DFT results

crystal & space group & case & lab value & theory & result \\
\hline
FeIr3 & Pm-3m, no. 221 & [001] axis strained uniaxially by -1.6% & unstrained FeIr3 (chengdeite, Pm-3m): density = 19.3 g/cm³ (X-ray density) & PBEsol & density 19.73 g/cm³; mean distance to the nearest neighbour 2.651 Å; shortest distance from Fe to its first shell of neighbours 2.651 Å; longest distance from Fe to its first shell of neighbours 2.679 Å; mean transverse strain 0.531 % \\
PtTaTe4 & P2/m, no. 10 & - & - & r2SCAN+D3(BJ) & density 8.921 g/cm³; mean distance to the nearest neighbour 2.730 Å; lattice constant a 6.158 Å; lattice constant b 3.878 Å; lattice constant c 6.909 Å; β of the conventional cell 90.70 ° \\
Sc2SnN3 & P-3m1 & - & - & r2SCAN & density 5.891 g/cm³; mean distance to the nearest neighbour 2.219 Å; lattice constant a 3.200 Å; lattice constant c 7.967 Å \\
CoIn & C2/m, no. 12 & - & - & r2SCAN & density 8.440 g/cm³; mean distance to the nearest neighbour 2.566 Å; lattice constant a 12.96 Å; lattice constant b 4.247 Å; lattice constant c 5.148 Å; β of the conventional cell 105.2 ° \\
S3SeTe4Zn8 & C2, no. 5 & - & - & r2SCAN & density 5.198 g/cm³; mean distance to the nearest neighbour 2.431 Å; lattice constant a 8.181 Å; lattice constant b 11.54 Å; lattice constant c 8.179 Å; β of the conventional cell 90.00 ° \\
Zr3Ir2PdAl3 & P-62m & - & - & r2SCAN & density 8.952 g/cm³; mean distance to the nearest neighbour 2.666 Å; lattice constant a 7.133 Å; lattice constant c 3.559 Å; mean distance from the Ir site to its 9 nearest neighbours 2.760 Å \\
MnRhZr2 & Immm, no. 71 & - & - & r2SCAN & density 8.385 g/cm³; mean distance to the nearest neighbour 2.776 Å; lattice constant a 6.448 Å; lattice constant b 6.482 Å; lattice constant c 12.90 Å \\
CoFeSn2Zr2 & P42_12, no. 90 & - & - & PBEsol & density 8.534 g/cm³; mean distance to the nearest neighbour 2.566 Å; lattice constant a 6.531 Å; lattice constant c 4.877 Å; mean distance from the Sn site to its 15 nearest neighbours 3.099 Å \\
tetragonal O3SrZr & I4/mcm, no. 140 & - & density = 5.3 g/cm³ (tetragonal perovskite, 1173 K, theoretical density), a = 5.85, c = 8.295 Å (tetragonal, high-temperature form, above 900 C) & PBEsol & density 5.481 g/cm³; mean distance to the nearest neighbour 2.187 Å; lattice constant a 5.744 Å; lattice constant c 8.332 Å; mean distance from the Zr site to its 6 nearest neighbours 2.087 Å \\
InLaLi & P6_3/mmc, no. 194 & - & - & r2SCAN & density 5.479 g/cm³; mean distance to the nearest neighbour 3.115 Å; lattice constant a 5.122 Å; lattice constant c 6.952 Å; mean distance from the Li site to its 10 nearest neighbours 3.293 Å \\
Al3CoNi2 & P4/mmm, no. 123 & - & - & r2SCAN & density 6.158 g/cm³; mean distance to the nearest neighbour 2.464 Å; lattice constant a 2.820 Å; lattice constant c 8.725 Å; mean distance from the Al site to its first shell of neighbours 2.546 Å \\
CGe3Si3Ta & P3m1, no. 156 & - & - & r2SCAN & density 5.506 g/cm³; mean distance to the nearest neighbour 2.220 Å; lattice constant a 3.783 Å; lattice constant c 12.05 Å; mean distance from the Ta site to its 3 nearest neighbours 2.185 Å \\
Al8Fe6IrNi & I4/mmm, no. 139 & - & - & PBEsol & density 7.065 g/cm³; mean distance to the nearest neighbour 2.459 Å; lattice constant a 5.747 Å; lattice constant c 11.41 Å; mean distance from the Ni site to its 14 nearest neighbours 2.647 Å \\
Ti3In5 & Cmmm & - & - & r2SCAN & density 7.481 g/cm³; mean distance to the nearest neighbour 2.964 Å; lattice constant a 8.538 Å; lattice constant b 8.904 Å; lattice constant c 4.191 Å; mean distance from the Ti site to its 12 nearest neighbours 3.035 Å \\
Ag3IrTa4 & Pmmm, no. 47 & - & - & r2SCAN & density 15.31 g/cm³; mean distance to the nearest neighbour 2.818 Å; lattice constant a 4.066 Å; lattice constant b 4.166 Å; lattice constant c 7.937 Å; mean distance from the Ag site to its 12 nearest neighbours 2.884 Å \\
FeHfMo & Imma, no. 74 & - & - & PBEsol & density 11.95 g/cm³; mean distance to the nearest neighbour 2.647 Å; lattice constant a 5.046 Å; lattice constant b 5.215 Å; lattice constant c 6.979 Å; mean distance from the Hf site to its 16 nearest neighbours 3.003 Å \\
Cd4S3Se2Sn & R3m, no. 160 & - & - & r2SCAN & density 4.843 g/cm³; mean distance to the nearest neighbour 2.605 Å; lattice constant a 4.218 Å; lattice constant c 54.90 Å; mean distance from the Sn site to its 4 nearest neighbours 2.910 Å \\
AlCo3Ge2Hf2W & Pm, no. 6 & - & - & PBEsol & density 11.57 g/cm³; mean distance to the nearest neighbour 2.479 Å; lattice constant a 6.156 Å; lattice constant b 3.789 Å; lattice constant c 6.170 Å; β of the conventional cell 117.5 ° \\
CuGaPd2 & P4/mmm, no. 123 & - & - & r2SCAN & density 10.45 g/cm³; mean distance to the nearest neighbour 2.640 Å; lattice constant a 3.983 Å; lattice constant c 3.466 Å; mean distance from the Pd site to its 12 nearest neighbours 2.699 Å \\
S2Si & P6_322, no. 182 & - & S2Si (Ibam): density = 2020 kg/m³, or 2.02 g/cm³ (298 K) & HSE06 & density 1.820 g/cm³; mean distance to the nearest neighbour 2.118 Å; lattice constant a 5.936 Å; lattice constant c 11.03 Å; mean distance from the S site to its 2 nearest neighbours 2.126 Å \\
CdCs4MgSi2 & C2/m, no. 12 & - & - & r2SCAN & density 3.616 g/cm³; mean distance to the nearest neighbour 3.246 Å; lattice constant a 8.542 Å; lattice constant b 11.74 Å; lattice constant c 6.636 Å; β of the conventional cell 90.08 ° \\
W2Ru7Ir & P3m1 & - & - & PBEsol & density 15.16 g/cm³; mean distance to the nearest neighbour 2.650 Å; lattice constant a 2.722 Å; lattice constant c 21.63 Å; mean distance from the Ir site to its 12 nearest neighbours 2.718 Å \\
Zr4Se3Te5 & Cm & - & - & r2SCAN+rVV10 & density 5.774 g/cm³; mean distance to the nearest neighbour 2.794 Å; lattice constant a 28.59 Å; lattice constant b 3.842 Å; lattice constant c 6.650 Å; β of the conventional cell 102.6 ° \\
Mg2O3Zn & P-3m1, no. 164 & - & - & PBEsol & density 4.733 g/cm³; mean distance to the nearest neighbour 2.106 Å; lattice constant a 2.997 Å; lattice constant c 7.308 Å; mean distance from the Mg site to its 6 nearest neighbours 2.105 Å \\
HgPb3S3Se & R3m & - & - & r2SCAN & density 8.024 g/cm³; mean distance to the nearest neighbour 2.928 Å; lattice constant a 4.196 Å; lattice constant c 40.61 Å; mean distance from the Hg site to its 6 nearest neighbours 2.832 Å \\
Al3P4S12ScSe4 & P1, no. 1 & - & - & r2SCAN & density 2.732 g/cm³; mean distance to the nearest neighbour 2.118 Å; lattice constant a 8.504 Å; lattice constant b 8.554 Å; lattice constant c 9.916 Å; mean distance from the Sc site to its 4 nearest neighbours 2.542 Å \\
K3InH2F4 & C2/m & - & - & HSE06 & density 2.792 g/cm³; mean distance to the nearest neighbour 2.209 Å; lattice constant a 10.45 Å; lattice constant b 6.601 Å; lattice constant c 6.515 Å; β of the conventional cell 124.8 ° \\
CrO6RuTl & P-31m, no. 162 & - & - & r2SCAN & density 7.148 g/cm³; mean distance to the nearest neighbour 1.959 Å; lattice constant a 5.080 Å; lattice constant c 9.428 Å \\
Al3IrScSn2Y2 & Amm2, no. 38 & - & - & r2SCAN & density 6.426 g/cm³; mean distance to the nearest neighbour 2.753 Å; lattice constant a 4.267 Å; lattice constant b 12.26 Å; lattice constant c 7.247 Å; mean distance from the Al site to its first shell of neighbours 2.976 Å \\
Au4CoMg3 & I4/mmm, no. 139 & - & - & PBEsol & density 11.76 g/cm³; mean distance to the nearest neighbour 2.729 Å; lattice constant a 4.506 Å; lattice constant c 12.79 Å; mean distance from the Co site to its 8 nearest neighbours 2.716 Å \\
Co3Mo4Ni3 & P3m1, no. 156 & - & - & PBEsol & density 9.694 g/cm³; mean distance to the nearest neighbour 2.499 Å; lattice constant a 2.636 Å; lattice constant c 20.96 Å; mean distance from the Co site to its 12 nearest neighbours 2.557 Å \\
Cu2Ta & Immm, no. 71 & - & - & PBEsol & density 12.63 g/cm³; mean distance to the nearest neighbour 2.586 Å; lattice constant a 2.644 Å; lattice constant b 3.914 Å; lattice constant c 7.825 Å; mean distance from the Ta site to its 12 nearest neighbours 2.677 Å \\